{"compound": "(001) Ti4VN4 surface", "space_group": "I4/m", "system": "slab thickness = 8.4 Å", "method": "PBEsol", "work function [eV]": 3.19}
{"compound": "(110) MgZrPd2 surface", "space_group": "Fm-3m", "system": "slab thickness = 6.9 Å", "method": "r²SCAN", "work function [eV]": 3.99}
{"compound": "(100) BaIrRhB2 surface", "space_group": "I-4m2", "system": "slab thickness = 3.9 Å", "method": "LDA", "work function [eV]": 4.30}
{"compound": "TaW2SnS8", "space_group": "Cm", "system": "2D form, 2L", "method": "LDA", "work function [eV]": 6.11}
{"compound": "(11-20) C40 titanium disilicide surface", "space_group": "P6222", "system": "slab thickness = 6.2 Å", "lab value": "TiSi2 (Fddd): work function = 4.1 eV", "method": "r²SCAN", "work function [eV]": 4.10}
{"compound": "(10-10) AuIn surface", "space_group": "P63/mmc", "system": "slab thickness = 11.2 Å", "method": "PBEsol", "work function [eV]": 4.05}
{"compound": "VPdAu", "space_group": "I4mm", "system": "(110) surface, 7.8 Å film", "method": "MVS", "remark": "doubtful", "work function [eV]": 4.34}
{"compound": "Mg5Hf3", "space_group": "P4/mmm", "system": "(110) surface, 4.4 Å film", "method": "r²SCAN", "work function [eV]": 3.52}